| crystal | space group | case | method | result | observed |
|---|---|---|---|---|---|
| bismuth tin oxide Bi12SnO20 | I23, cubic | - | r²SCAN | electron effective mass m* 0.72 m₀ | - |
| Cs2Te3 | Cmc21 | - | r²SCAN | density 4.58 g/cm^3; energy relative to the most stable decomposition products -25 meV per atom; cohesive energy per atom 2.56 eV/atom | - |
| NaRhSeS | P3m1, trigonal | - | r²SCAN | total magnetic moment per atom 0.00 μ_B/atom | - |
| MgCdF4 | Cmc21 | - | r²SCAN | maximum electromechanical coupling coefficient k_t² 16.0 %; piezoelectric coefficient e_33 along the direction of its maximum 1.40 C/m2; hydrostatic piezoelectric strain constant 0.4 pC/N; lowest principal piezoelectric d coefficient (E ∥ polar axis) -1.8 pC/N; maximum thickness-shear electromechanical coupling coefficient k² 73.3 % | - |
| sodium cerium nitride NaCe2N3 | Immm, orthorhombic | - | r²SCAN | density 6.13 g/cm^3; energy relative to the most stable decomposition products -73 meV per atom; cohesive energy per atom 5.21 eV/atom | - |
| potassium uranium zirconium oxide K2UZrO6 | Fm-3m, cubic | - | PBEsol | mean atomic volume 14.6 Å³ per atom | - |
| Li2HgSn intermetallic | I4/mmm, tetragonal | - | LDA | density 7.79 g/cm^3; total density of states (TDOS) at E_F 0.23 per eV per atom | - |
| ordered InI0.5Br0.5 | Pmma, orthorhombic | - | r²SCAN | electronic contribution to the dielectric constant from r2SCAN 8.16 | - |
| NbO2(ClO2) | P21, monoclinic | - | r2SCAN+D4 | E_f -1.53 eV/atom | - |
| CdCN2 | R-3m, rhombohedral | - | r2SCAN+D4 | static dielectric constant 10.7 | - |
| silver gallium tin selenide AgGaSnSe4 | I-4, tetragonal | - | r2SCAN+rVV10 | density 5.44 g/cm^3; energy relative to the most stable decomposition products 11 meV per atom; cohesive energy per atom 3.40 eV/atom | AgGaSnSe4 (tetragonal): density 5.419 g/cm³ (calculated from X-ray cell) |
| La4O4TeSe | P4/mmm, tetragonal | temperature: 300 | Boltzmann equation in PET-MAD, on a structure that the potential relaxed and DFT didn't | relative weight of the Wigner coherence term in κ_lat at 300 K (BTE with an ML interatomic potential) 2 %; four-phonon scattering fraction for heat-carrying phonons at 300 K (BTE, MLIP) 12 %; phonon MFP at 50% of cumulative κ_L at 300 K from the Boltzmann transport equation with an MLIP 25.1 nm | - |
| AsTe2O6F | Pmn21 | - | r2SCAN+D4 | E_f -1.28 eV/atom | - |
| ThCoH6 | R-3m | - | r²SCAN | mean atomic volume 7.8 Å³ per atom | - |
| NOF3 | Cc, monoclinic | - | r2SCAN+D4 | density 2.20 g/cm^3; energy relative to the most stable decomposition products -129 meV per atom | - |
| PdInSn | Pnma | - | r²SCAN | total magnetic moment per atom 0.00 μ_B/atom | - |